First-principles data

| Compound | Case | Theory | Remark | Result |
|---|---|---|---|---|
| NiSi(010) surface step CH₃NCHC(CH₂)OH(ad) → CH₃NCHC(CH₂)O(ad) + H(ad) (Ni/Si-terminated, cell edges b < a < c) | - | optB88-vdW//rev-vdW-DF2 | not checked against measurements | reaction energy (each species adsorbed separately) -0.91 eV |
| the reaction CHOH* → HCO* + H* on Al-terminated D023-ZrAl3(110) | - | optB88-vdW//rev-vdW-DF2 | not checked against measurements | reaction energy (each species adsorbed separately) -0.80 eV |
| *SiH₃CH₃ → *SiH₂CH₃ + *H on the Si/Ti-terminated Ti₅Si₃(0001) facet | - | RPBE//rev-vdW-DF2 | not checked against measurements; the program warned about an electronic state | reaction energy (each species adsorbed separately) -0.86 eV |
| surface reaction Al(CH₃)ClI* → AlClI* + CH₃* on θ-phase CuAl₂(101) (Al/Cu termination) | - | rev-vdW-DF2 | this method puts whole depositions too far uphill | reaction energy (each species adsorbed separately) 0.21 eV |
| amorphous SiOₓ with x = 1.75 (modelled as Si40O70) | reaction Si-Si + HCl → Si-Cl + H-Si of one molecule with one Si-Si bond, lowest found in a search over such bonds | r²SCAN+rVV10 | this method missed its lab check on reaction energies; the glass is a bond-switching model | reaction energy (from the free gas and the empty glass, negative if favourable) -0.97 eV |
| reaction SiCl* → Cl* + Si* on Ru/Si-terminated CsCl-type RuSi(110) precovered with 6.2 P per nm² | 0.97 nm² of surface per periodic cell | RPBE//rev-vdW-DF2 | not checked against measurements; the surface itself rearranges | reaction energy (each species adsorbed separately) 0.82 eV |
| reaction MoH2Cp2* + H* → MoH2(Cp)* + CpH* on Mo/Si-terminated tetragonal MoSi2(110) | - | r²SCAN+rVV10//rev-vdW-DF2 | this method puts whole depositions too far uphill | reaction energy (each species adsorbed separately) -0.89 eV |
| Ge(110), with one H on each top Ge atom | etch step (*Ge)(*GeH)2GeI + I2(g) → (*Ge)(*GeH)GeI2 + *GeHI (I2 breaking the Ge-Ge chain bond), 1.36 nm² cell | rev-vdW-DF2//r²SCAN+rVV10 | not checked against measurements | reaction energy (from the separated reactants to the product, at the best site found) 0.95 eV |
| (0001) surface of InN, hydrogen-terminated away from the reaction site | reaction AlCH3(g) + NH2* → NH(AlH(CH3))* (insertion in a surface bond) at a surface In atom, θ_H = 0.75 ML, neighbouring In site occupied by H, cell area 1.30 nm² | rev-vdW-DF2//r²SCAN+rVV10 | not checked against measurements; the surface rearranged as it relaxed | reaction energy (from the separated reactants to the product) -2.66 eV |
| hydroxylated α-cristobalite SiO₂(101) (4.9 OH/nm², single silanols) | etch step (*O)SiF3 + HCl(g) + H2O(g) → *OH + H2O(g) + SiClF3(g) (HCl breaking the last Si-O back bond, with H2O as the proton's relay; once the site has reacted with 2 HF), computational cell spanning 1.63 nm² in the surface plane | r²SCAN+rVV10 | not checked against measurements | reaction energy (from the separated reactants to the separated products) 0.51 eV; reaction energy (from the separated reactants to the separated products, at the best site found) 0.36 eV; reaction energy (from the separated reactants to the adsorbed products, before desorption) -0.40 eV; desorption energy of both gaseous products 0.91 eV |
| glassy Zn₂SiO₄ | reaction Zn-O + H2 → Zn-H + H-O of one molecule with one Zn-O bond, at one 3.4 Å bond chosen for a low-lying TS, where the attacked Zn has 3 O neighbors and the leaving O has 1 Si and 1 Zn, at 107° and 120° to the bond | r²SCAN+rVV10 | this method missed its lab check on reaction energies; a learned potential made the glass; other bonds change too; the search is unsure in glasses with a metal; reducing the cations instead may be far more favourable; the attacked bond doesn't fully break; counted from a lower form of the glass | reaction energy (from the free gas and the empty glass, negative if favourable) -0.20 eV |
| reaction SiH₂F₂* → SiHF₂* + H* on Si-terminated ZrSi₂(021) (axes c < a < b) | - | RPBE//rev-vdW-DF2 | not checked against measurements | reaction energy (each species adsorbed separately) -0.99 eV |
| glassy HfAl₂O₅ | reaction Hf-O + H2 → Hf-H + H-O of one molecule with one Hf-O bond, lowest-lying among such bonds considered | rev-vdW-DF2 on r²SCAN+rVV10 geometries | the same calculation in r2SCAN+rVV10 missed its lab check on reaction energies; a learned potential made the glass; the search is unsure in glasses with a metal; the attacked bond doesn't fully break | reaction energy (from the free gas and the empty glass, negative if favourable) 0.74 eV |
| surface reaction SiBr₄(a) → SiBr₃(a) + Br(a) on the Si termination of Mo₃Si(110) in the presence of 11.8 preadsorbed Si atoms per nm² | 1.35 nm² of surface per periodic cell | rev-vdW-DF2 | not checked against measurements; the surface itself rearranges | reaction energy (each species adsorbed separately) -1.13 eV |
| the reaction WO(C2H4)Cl3* → WOCl3* + C2H4* on W(110) | - | r²SCAN+rVV10//rev-vdW-DF2 | this method puts whole depositions too far uphill | reaction energy (each species adsorbed separately) -0.83 eV |
| adsorbed HI splitting into H* and I* on the Co/Si-terminated CoSi (100) facet precovered with 6.0 I per nm² | 1.17 nm² of surface per periodic cell | rev-vdW-DF2 | not checked against measurements | reaction energy (each species adsorbed separately) -0.12 eV |
| AlH(CH₃)₂Cl* + RuCl₃* → Al(CH₃)₂Cl* + RuHCl₃* on RuAl(110) (Al/Ru termination) | - | RPBE//rev-vdW-DF2 | this method puts whole depositions too far uphill | reaction energy (each species adsorbed separately) -0.87 eV |
| Al–CH₃CH(CH₂)CH₃ bond cleavage in Al(CH₃CH(CH₂)CH₃)2Cl* giving Al(CH₃CH(CH₂)CH₃)Cl* + CH₃CH(CH₂)CH₃* on the Al termination of NiAl(100) | - | RPBE//rev-vdW-DF2 | this method puts whole depositions too far uphill | reaction energy (each species adsorbed separately) -0.77 eV |
| Si(100)-2×1 with the dangling bond of every dimer atom saturated by one H | etch step H(g) → H (on the site's neighbour Si), with none of the surface's bonds parted, though Si-Si is stretched to 2.9 Å (the first reaction of H• near the C-Si back bond of (*Si)2(*SiH)CH; C in place of the reacting Si atom), computational cell spanning 1.18 nm² in the surface plane | rev-vdW-DF2//r²SCAN+rVV10 | not checked against measurements | reaction energy (from the separated reactants to the product) -1.21 eV |
| reaction O₂* → 2 O* on Ru(101̄5) precovered with 1.2 dmbd per nm² | 1.69 nm² cell, dmbd: 2,3-dimethylbutadiene | r²SCAN+rVV10//rev-vdW-DF2 | not checked against measurements; an adsorbed state may be short-lived; it may split as it lands | reaction energy (each species adsorbed separately) -3.95 eV |
| glassy WO₃ | reaction W-O + HBr → W-Br + H-O of one molecule with one W-O bond, site selected for a low-lying product state, W–O distance 1.76 Å, first shell of 5 O for the attacked W and 2 W for the leaving O, W–O–W = 126° | r²SCAN+rVV10 | this method missed its lab check on reaction energies; a learned potential made the glass; its cells are open ones, with large voids; the search is unsure in glasses with a metal; the molecule splits at another bond first | reaction energy (from the free gas and the empty glass, negative if favourable) -1.29 eV |
| elementary step CH₃CH₂I* → CH₃CHI* + H* on PF₃-covered Ir(111) with 2.9 preadsorbed PF₃ per nm² | 1.03 nm² of surface per periodic cell | optB88-vdW//rev-vdW-DF2 | not checked against measurements; an adsorbed state may be short-lived | reaction energy (each species adsorbed separately) 0.28 eV |
| Mo(HCl)(NH)* → Mo(NH)* + HCl* on the Mo/N-terminated β-Mo₂N(001) surface | - | r²SCAN+rVV10//rev-vdW-DF2 | this method puts whole depositions too far uphill; the program warned about an electronic state | reaction energy (each species adsorbed separately) 0.21 eV |
| TiO(CH₃CH(CH₃)O)(a) → TiO(a) + CH₃CH(CH₃)O(a) on mixed N/Ti-terminated TiN (100) | - | RPBE//rev-vdW-DF2 | this method puts whole depositions too far uphill | reaction energy (each species adsorbed separately) 1.29 eV |